Computed values

Within ωB97M(2)//PBE0-D3(BJ), the gas-phase reaction Te(NMe2)2 + H2O → Te(NMe2)(OH) + HNMe2 (remark: not checked against measurements; the barrier from the reactants' complex may be much higher) is found to have an enthalpy of activation at 298 K (one step, relative to separated reactants) of 37.3 kJ/mol.

Within ωB97M(2)//PBE0-D3(BJ), the gas-phase reaction YI3 + H2O → YI2(OH) + HI (remark: not checked against measurements; the saddle lies below the separated products; the reactants first form a complex; the barrier from the reactants' complex may be much higher) is found to have an enthalpy of activation at 298 K (one step, relative to separated reactants) of -20.8 kJ/mol.

Within r2SCAN-D4//ωB97X-D3(BJ), the gas-phase reaction H2O + Si(CH3)(OSiH3)3 → CH4 + Si(OH)(OSiH3)3 (second reactant: a molecular model of a methyl; surface modeled: a low-k organosilicate) (remark: not checked against measurements) is found to have an enthalpy of activation at 298 K (singlet pathway, from separated reactants) of 152.8 kJ/mol.

the gas-phase abstraction Rh(acac)(cod) + H → Rh(CH3C(O)CHC(CH2)O)(cod) + H2 (acac: acetylacetonate, cod: 1,5-cyclooctadiene) was studied in PW6B95-D3(BJ)//ωB97X-D3(BJ) (remark: the same calculation in ωB97M-V missed its lab check on activation energies), where its activation enthalpy at 298 K relative to the separated reactants on the doublet surface equals 18.3 kJ/mol.

Within CCSD(T)//ωB97M-V, the gas-phase reaction ZnI2 + H2O → ZnI(OH) + HI (remark: not checked against measurements; the saddle lies below the separated products; the barrier from the reactants' complex may be much higher) is found to have an enthalpy of activation at 298 K (one step, relative to separated reactants) of 84.0 kJ/mol.

the gas-phase reaction InMe2(NHEt) → InMe2(NH2) + C2H4 was studied in ωB97M-V//PBE0-D3(BJ) (remark: not checked against measurements), where its single-step enthalpy barrier at 298 K equals 266.6 kJ/mol, its one-step Gibbs energy of the transition state relative to the reactants at 298 K and 1 bar equals 267 kJ/mol, its one-step Gibbs energy of the transition state relative to the reactants at 500 K and 1 bar equals 267 kJ/mol and its one-step Gibbs energy of the transition state relative to the reactants at 700 K and 1 bar equals 268 kJ/mol.

the gas-phase reaction CoCp(CO)2 + Si(OH)(NH2)3 → Co(OSi(NH2)3)(CO)2 + CpH (second reactant: a molecular model of a silanol on nitride; surface modeled: silicon nitride) was studied in PBE0-D3(BJ)//ωB97X-D3(BJ) (remark: not checked against measurements; another of the model's groups binds in the highest saddle, which may lie too low; part of the path wasn't followed, so the barrier may be higher), where its enthalpy of activation at 298 K (singlet pathway, from separated reactants) equals 108.2 kJ/mol.

Within PW6B95-D3(BJ)//ωB97X-D3(BJ), the formation of GeCl₃ and SiH₃Cl from GeCl₄ and SiH₃ via gas-phase abstraction (remark: the same calculation in ωB97M-V missed its lab check on activation energies) is found to have an activation enthalpy at 298 K relative to the separated reactants on the doublet surface of 8.4 kJ/mol.

Within r2SCAN-D4//ωB97X-D3(BJ) (ωB97X-V for some structures), the bimolecular oxidative-addition reaction between Ru(C₆H₆)(g) and NH₃(g) producing RuH(C₆H₆)(NH₂)(g) (remark: the same calculation in ωB97M-V missed its lab check on activation energies) is found to have an activation enthalpy at 298 K relative to the separated reactants on the triplet surface of -26.8 kJ/mol.

the gas-phase reaction TiCp(NMe2)3 + NH3 → TiCp(NH2)(NMe2)2 + HNMe2 was studied in PBE0-D3(BJ) (remark: not checked against measurements; the barrier from the reactants' complex may be much higher), where its enthalpy of activation at 298 K (one step, relative to separated reactants) equals 64.1 kJ/mol and its entropic term ΔS‡ of the one-step barrier at 298 K and 1 bar, measured from separated reactants equals -181 J/(mol K).

the gas-phase reaction Zr(vinyl)(OMe)3 → ZrH(OMe)3 + C2H2 was studied in ωB97M(2)//PBE0-D3(BJ) (remark: not checked against measurements), where its single-step enthalpy barrier at 298 K equals 190.8 kJ/mol.

Within PW6B95-D3(BJ)//ωB97X-D3(BJ), the bimolecular oxidative-addition reaction between PtCl₂(CO)₂(g) and H₂O(g) producing PtH(OH)Cl₂(CO)₂(g) (remark: the same calculation in ωB97M-V missed its lab check on activation energies) is found to have an enthalpy of activation at 298 K (singlet pathway, from separated reactants) of 271.2 kJ/mol.

the gas-phase reaction La(iPrCp)3 + NH3 → La(iPrCp)2(NH2) + iPrCpH was studied in ωB97M(2)//PBE0-D3(BJ) (remark: not checked against measurements; the saddle lies below the separated products; the barrier from the reactants' complex may be much higher), where its enthalpy of activation at 298 K (one step, relative to separated reactants) equals 96.8 kJ/mol.

Within PBE0-D3(BJ)//ωB97X-D3(BJ), the gas-phase reaction HfCpCl3 + Si(OH)(NH2)3 → Hf(OSi(NH2)3)CpCl2 + HCl (second reactant: a molecular model of a silanol on nitride; surface modeled: silicon nitride) (remark: not checked against measurements; the saddle lies below the separated products; another of the model's groups binds in the highest saddle, which may lie too low) is found to have an enthalpy of activation at 298 K (singlet pathway, from separated reactants) of -32.8 kJ/mol.

Within PBE0-D3(BJ), the gas-phase reaction Rh(EtCp)(cod) → RhH(cod) + cyclo[C(CHCH3)CHCHCHCH] (cod: 1,5-cyclooctadiene) (remark: the same calculation in ωB97M-V missed its lab check on main-group barriers) is found to have a single-step activation enthalpy at 298 K of 322.6 kJ/mol and an entropy of activation at 298 K and 1 bar for a single step of 5 J/(mol K).

the gas-phase reaction GaMe2Cl + H2O → GaMeCl(OH) + CH4 was studied in ωB97M-V//PBE0-D3(BJ) in PySCF (remark: not checked against measurements; the barrier from the reactants' complex may be much higher), where its enthalpy of activation at 298 K (one step, relative to separated reactants) equals 53.3 kJ/mol.

the gas-phase reaction ZnH(OEt) → ZnH2 + MeCHO was studied in ωB97M(2)//PBE0-D3(BJ) (remark: not checked against measurements), where its single-step enthalpy barrier at 298 K equals 142.6 kJ/mol.

the gas-phase reaction WF6 + SiH3OSiOSiH3 → W(SiF(OSiH3)2)F5 (second reactant: a molecular model of a twofold Si, which is a silylene; surface modeled: silica) was studied in ωB97M-V//ωB97X-D3(BJ) (remark: not checked against measurements), where its enthalpy of activation at 298 K (singlet pathway, from separated reactants) equals 4.4 kJ/mol.

Within RPBE//PBE0-D3(BJ), the gas-phase reaction cyclo[CH(SiI3)CHCHCHCH] → cyclo[CHCHCHCHCHI] + SiI2 (remark: the same calculation in ωB97M-V missed its lab check on main-group barriers) is found to have a single-step activation enthalpy at 298 K of 217.1 kJ/mol.

Within r2SCAN-D4//PBE0-D3(BJ), the gas-phase reaction Ge(NHtBu)4 → Ge(NH2)(NHtBu)3 + Me2C=CH2 (remark: not checked against measurements) is found to have a single-step enthalpy barrier at 298 K of 255.9 kJ/mol.

the gas-phase reaction AlH2(OiPr) → AlH + iPrOH was studied in ωB97M-V//PBE0-D3(BJ) (remark: not checked against measurements), where its single-step enthalpy barrier at 298 K equals 295.7 kJ/mol, its one-step Gibbs energy of the transition state relative to the reactants at 298 K and 1 bar equals 294 kJ/mol, its one-step Gibbs energy of the transition state relative to the reactants at 500 K and 1 bar equals 293 kJ/mol and its one-step Gibbs energy of the transition state relative to the reactants at 700 K and 1 bar equals 292 kJ/mol.

Within PBE0-D3(BJ), the gas-phase reaction Zn(NEt2)2 + NH3 → Zn(NH2)(NEt2) + HNEt2 (remark: not checked against measurements; the saddle lies below the separated products; the barrier from the reactants' complex may be much higher) is found to have an enthalpy of activation at 298 K (one step, relative to separated reactants) of -0.2 kJ/mol and an entropic term ΔS‡ of the one-step barrier at 298 K and 1 bar, measured from separated reactants of -158 J/(mol K).

the gas-phase reaction InCl3 + HF → InFCl2 + HCl was studied in ωB97M-V (remark: not checked against measurements; the saddle lies below the separated products; the barrier from the reactants' complex may be much higher), where its enthalpy of activation at 298 K (one step, relative to separated reactants) equals 5.6 kJ/mol, its one-step free-energy barrier at T = 298 K and p = 1 bar, measured from the isolated reactants equals 45 kJ/mol, its one-step free-energy barrier at T = 500 K and p = 1 bar, measured from the isolated reactants equals 72 kJ/mol, its one-step free-energy barrier at T = 700 K and p = 1 bar, measured from the isolated reactants equals 100 kJ/mol and its entropic term ΔS‡ of the one-step barrier at 298 K and 1 bar, measured from separated reactants equals -131 J/(mol K).

the gas-phase reaction AlH2(Me-amd) → AlH(CH3NC(CH2)NCH3) + H2 (Me-amd: N,N'-dimethylacetamidinate) was studied in r2SCAN+rVV10//PBE0-D3(BJ) (remark: the same calculation in ωB97M-V missed its lab check on main-group barriers), where its single-step activation enthalpy at 298 K equals 193.6 kJ/mol.